HSE06 run on La₂PdCu (No. 123) finished: calculated band gap = 0.0 eV
PBEsol+DMFT run on Y₃CoScS₇ (No. 173), with the lattice vectors of Y₃CoAlS₇ finished: calculated band gap = 0.0 eV
r2SCAN run on Nb₂WCo₄Ag (No. 47), -3% [100] uniaxial strain finished: calculated band gap = 0.0 eV
HSE06 run on Pb2KCuS2F2 (P-4m2), on the lattice of Pb2AgCuS2F2 finished: calculated band gap = 2.4 eV